| Crystal | Symmetry | Theory | Calculated band gap [eV] |
|---|---|---|---|
| Na2CuZnF6 | P21/c | HSE06 | 4.10 |